Simulation summary

Calculations on Fe10N9 (P-4m2) with r²SCAN yield a net magnetic moment of 0.0 μB/atom.